Computed values

| compound | system | functional | remark | result |
|---|---|---|---|---|
| aqueous equilibrium [Sb(OH)4]⁻ + C2H2O4 ⇌ [Sb(C2O4)(OH)2]⁻ + 2 H2O | ligand, in any protonation state: oxalate | ωB97M-V/SMD//B3LYP-D4 with 12 explicit outer waters plus a DLPNO-CCSD(T) correction found without them | not checked against measurements, and ωB97M-V/SMD's mean absolute error on binding constants is 1.8 log units | log10 of the equilibrium constant at 25 °C 16.5 |
| gaseous SiF2(SH) | name: difluoro(sulfanyl)silicon | ωB97X-D3(BJ) | - | Si-F distance (center to ligand) 1.596 Å; Si-S distance 2.124 Å; F-Si-F angle 107 degrees; smallest F-Si-S angle 105 degrees; largest F-Si-S angle 112 degrees |